We ran MACE-MPA-0 (machine-learned potential) on AuBSi (P63/mmc) (remark: doubtful: it relaxed to a cell whose proportions differ from the given one's by over 8%) and found that its V/N is 14.0 Å^3/atom.